crystal; system; method; remark; A_iso(¹¹⁵In) [MHz]; weakest principal hyperfine coupling to the indium-115 nucleus [MHz]; intermediate-magnitude principal value of the ¹¹⁵In hyperfine tensor [MHz]; largest-magnitude eigenvalue of the In-115 hyperfine matrix [MHz]
amorphous InGaZnO_x (In/Ga/Zn molar ratio 3/2/1); "In atom (neighbours O at 2.06, 2.11, 2.12, 2.13, 2.40 and 2.47 Å; nearest metal In at 3.11 Å; 4.9 Å from the defect) at an O vacancy (charge +1; the missing O was bonded to 2 In and 2 Ga; nearest metals Ga at 1.8 Å, Ga at 1.9 Å, In at 2.2 Å, In at 2.4 Å and Ga at 3.5 Å)"; r²SCAN; "not checked against measurements; a learned potential made the glass; this method's Ga and In couplings were 30 to 70% too small in two measured radicals; the isotropic part lacks core polarization; this form is never the stable one in HSE06"; 114; 108; 108; 126
amorphous InGaZnO4 (cooled at 270 K/ps); "In atom (neighbours O at 2.11, 2.13, 2.16, 2.17, 2.30 and 2.35 Å; nearest metal Zn at 3.06 Å; 4.73 Å from the defect) at an O vacancy holding one H (charge 0; as H on metal; the missing O was bonded to 2 In and 1 Ga; nearest metals Ga at 1.7 Å, In at 2.3 Å, In at 3.3 Å, Ga at 3.5 Å and Zn at 3.7 Å)"; HSE06 on r2SCAN geometries; "not checked against measurements; a learned potential made the glass; this method's Ga and In couplings were 30 to 70% too small in two measured radicals; the isotropic part lacks core polarization; this form is never the stable one in HSE06"; 60.9; 58.8; 59.0; 64.7
amorphous InGaZnO_x (In/Ga/Zn molar ratio 1/1/2); "In atom (neighbours O at 2.03, 2.05, 2.14, 2.16 and 2.62 Å; nearest metal Zn at 3.12 Å; 4.28 Å from the defect) at an O vacancy (charge +1; the missing O was bonded to 2 Ga and 1 Zn; nearest metals Ga at 1.9 Å, Zn at 2.6 Å, Ga at 2.9 Å, Zn at 3.1 Å and Zn at 3.2 Å)"; HSE06 on r2SCAN geometries; "not checked against measurements; a learned potential made the glass; this method's Ga and In couplings were 30 to 70% too small in two measured radicals; the isotropic part lacks core polarization; this form is never the stable one in HSE06"; 62.1; 60.1; 60.6; 65.6
amorphous In-Ga oxide (In:Ga = 3:1); "In atom (neighbours O at 2.10, 2.12, 2.13 and 2.20 Å; nearest metal Ga at 3.13 Å; 2.39 Å from the defect) at an O vacancy (charge +1; the missing O was bonded to 2 In and 1 Ga; nearest metals Ga at 2.0 Å, In at 2.3 Å, In at 2.4 Å, Ga at 2.9 Å and In at 3.5 Å)"; HSE06 on r2SCAN geometries; "not checked against measurements; a learned potential made the glass; it may ionize in a larger cell; this method's Ga and In couplings were 30 to 70% too small in two measured radicals; the isotropic part lacks core polarization; this form is never the stable one in HSE06"; 536; 524; 526; 557
amorphous InGaZnO_x (In/Ga/Zn molar ratio 2/3/1); "In atom (neighbours O at 2.11, 2.12, 2.16, 2.16 and 2.21 Å; nearest metal Ga at 3.02 Å; 2.36 Å from the defect) at an O vacancy holding two H (charge +1; as H2; the missing O was bonded to 1 In, 2 Ga and 1 Zn; nearest metals Ga at 2.1 Å, Ga at 2.3 Å, In at 2.4 Å, Zn at 2.8 Å and Ga at 3.4 Å)"; r²SCAN; "not checked against measurements; a learned potential made the glass; this method's Ga and In couplings were 30 to 70% too small in two measured radicals; the isotropic part lacks core polarization; this form is never the stable one in HSE06"; 492; 471; 472; 534
amorphous InGaZnO_x (In/Ga/Zn molar ratio 2/1/2); "In atom (neighbours O at 2.06, 2.06, 2.20, 2.23 and 2.28 Å; nearest metal Zn at 2.98 Å; 7.25 Å from the defect) at an O vacancy holding one H (charge 0; as H on metal; the missing O was bonded to 2 In and 2 Zn; nearest metals Zn at 1.9 Å, In at 2.1 Å, In at 2.3 Å, Zn at 2.4 Å and Ga at 2.7 Å)"; HSE06 on r2SCAN geometries; "not checked against measurements; a learned potential made the glass; it may ionize in a larger cell; this method's Ga and In couplings were 30 to 70% too small in two measured radicals; the isotropic part lacks core polarization; this form is never the stable one in HSE06"; 77.7; 75.8; 76.0; 81.2
amorphous In-Ga-Zn oxide (In:Ga:Zn = 1:2:1); "In atom (neighbours O at 2.04, 2.10, 2.15, 2.16 and 2.20 Å; nearest metal Ga at 3.01 Å; 3.77 Å from the defect) at an O vacancy (charge +1; the missing O was bonded to 1 Ga and 3 Zn; nearest metals Zn at 1.8 Å, Zn at 1.8 Å, Zn at 2.1 Å, Ga at 2.7 Å and In at 3.5 Å)"; r²SCAN; "not checked against measurements; a learned potential made the glass; it may ionize in a larger cell; this method's Ga and In couplings were 30 to 70% too small in two measured radicals; the isotropic part lacks core polarization; this form is never the stable one in HSE06"; 114; 113; 114; 115
amorphous InGaZnO_x (In/Ga/Zn molar ratio 1/1/4); "In atom (neighbours O at 2.09, 2.11, 2.12, 2.13 and 2.21 Å; nearest metal Zn at 2.98 Å; 3.13 Å from the defect) at interstitial H (charge 0; as H on metal; nearest metals Zn at 1.8 Å, Zn at 1.8 Å, Ga at 3.1 Å, In at 3.1 Å and Zn at 3.2 Å)"; HSE06 on r2SCAN geometries; "a learned potential made the glass; the structure isn't a minimum in HSE06; this method's Ga and In couplings were 30 to 70% too small in two measured radicals; the isotropic part lacks core polarization; this form is never the stable one in HSE06"; -55.2; -53.8; -54.3; -57.6